Calculated properties

La2CoZrO6 [P4/mmm], on the lattice of La2CoTiO6
functional: PBEsol
average DOS within approximately ±0.2 eV of the Fermi level: 0.171 states/eV per atom
spin polarization near the Fermi level: -16.48 %
largest local magnetic moment (spin contribution): 0.262 μB

ordered Si0.5Sn0.5 [Fm-3m, cubic]
functional: PBEsol
average DOS within approximately ±0.2 eV of the Fermi level: 0.524 states/eV per atom
mean magnitude of the group velocity on the Fermi surface: 12.92 10⁵ m/s
polycrystalline shear modulus in the Voigt-Reuss-Hill approximation: 23.75 GPa
VRH-averaged elastic modulus E: 64.43 GPa
total energy with respect to the P3m1 structure: 146.1 meV atom⁻¹
ν_VRH: 0.356

Pt2Ge [P6_3/mmc, hexagonal], at 4.5 GPa
functional: PBEsol
average DOS within approximately ±0.2 eV of the Fermi level: 0.580 states/eV per atom

TaTe2 (tantalum(IV) telluride), isolated sheet
functional: WC
average DOS within approximately ±0.2 eV of the Fermi level: 0.687 states/eV per atom

BaPd2As2 [C2/m, monoclinic]
functional: RPBE
average DOS within approximately ±0.2 eV of the Fermi level: 0.482 states/eV per atom

B2 NiMn [Pm-3m, cubic], at 5 GPa
functional: rSCAN
average DOS within approximately ±0.2 eV of the Fermi level: 0.565 states/eV per atom
mean magnitude of the group velocity on the Fermi surface: 4.427 10⁵ m/s
spin polarization near the Fermi level: -45.79 %
largest local magnetic moment (spin contribution): 3.725 μB

ordered Mo0.5W0.5O2 [Cmmm, orthorhombic]
functional: LDA
average DOS within approximately ±0.2 eV of the Fermi level: 0.288 states/eV per atom

Ca2In3As3 [P4mm, tetragonal]
functional: r2SCAN
average DOS within approximately ±0.2 eV of the Fermi level: 0.258 states/eV per atom

NbCu2 [P6_422, hexagonal], at 4.5 GPa
functional: PBE
average DOS within approximately ±0.2 eV of the Fermi level: 0.652 states/eV per atom

Ta3S5Te, sheet, +1% biaxial strain in its plane
functional: LDA
remark: doubtful
average DOS within approximately ±0.2 eV of the Fermi level: 0.339 states/eV per atom

Hf2ZrSe4Te2 [C2/m], +1.2% biaxial strain in the (100) plane
functional: PBEsol
remark: doubtful
average DOS within approximately ±0.2 eV of the Fermi level: 0.174 states/eV per atom

Hf2NbN3 [P-3m1, trigonal], +3% uniaxial strain along [0001]
functional: PBE
average DOS within approximately ±0.2 eV of the Fermi level: 0.328 states/eV per atom
uniaxial stress (+ tensile, − compressive): 9.253 GPa

PbNbO3 [Pm-3m, cubic], on the lattice of PbTiO3
functional: PBEsol
average DOS within approximately ±0.2 eV of the Fermi level: 0.362 states/eV per atom

AuCu2 [P-3m1, trigonal], -3% uniaxial strain along [0001]
functional: LDA
average DOS within approximately ±0.2 eV of the Fermi level: 0.280 states/eV per atom
mean magnitude of the group velocity on the Fermi surface: 10.65 10⁵ m/s
uniaxial stress (+ tensile, − compressive): -5.999 GPa

LiFeSb [P4/nmm, tetragonal]
functional: PBEsol
average DOS within approximately ±0.2 eV of the Fermi level: 0.592 states/eV per atom
spin polarization near the Fermi level: 3.18 %
largest local magnetic moment (spin contribution): 2.176 μB

zincblende tungsten mononitride
functional: PW91
average DOS within approximately ±0.2 eV of the Fermi level: 0.949 states/eV per atom
mean magnitude of the group velocity on the Fermi surface: 4.684 10⁵ m/s
E − E_WZ: 276.7 meV atom⁻¹

SrFe2ZrO6 [P4/mmm], at 8 GPa
functional: PBEsol
average DOS within approximately ±0.2 eV of the Fermi level: 0.540 states/eV per atom
spin polarization near the Fermi level: -55.72 %
largest local magnetic moment (spin contribution): 1.477 μB

Li2NbOsN6 [R-3, rhombohedral], on the lattice of Li2NbOsO6
functional: PBEsol
average DOS within approximately ±0.2 eV of the Fermi level: 0.878 states/eV per atom

HgPtP [P4/nmm, tetragonal], at 1.5 GPa
functional: r2SCAN
average DOS within approximately ±0.2 eV of the Fermi level: 0.424 states/eV per atom

PtPdNi2Ge4 [Pm]
functional: revTPSS
average DOS within approximately ±0.2 eV of the Fermi level: 0.347 states/eV per atom

ordered Zr0.5Ti0.5VN2 [P2/m, monoclinic]
functional: PBEsol
remark: doubtful
average DOS within approximately ±0.2 eV of the Fermi level: 0.531 states/eV per atom

rocksalt zirconium(III) nitride, +1.5% uniaxial strain along [001]
functional: r2SCAN
average DOS within approximately ±0.2 eV of the Fermi level: 0.329 states/eV per atom
mean magnitude of the group velocity on the Fermi surface: 10.26 10⁵ m/s
E_strained − E_unstrained: 3.909 meV atom⁻¹
uniaxial stress (+ tensile, − compressive): 7.104 GPa

ordered W0.5Mo0.5N [P-3m1, trigonal], -0.5% biaxial strain in the (0001) plane
functional: r2SCAN
average DOS within approximately ±0.2 eV of the Fermi level: 0.430 states/eV per atom
mean magnitude of the group velocity on the Fermi surface: 7.509 10⁵ m/s

Fe6GaAs [P-6m2], no spin
functional: LDA
average DOS within approximately ±0.2 eV of the Fermi level: 2.459 states/eV per atom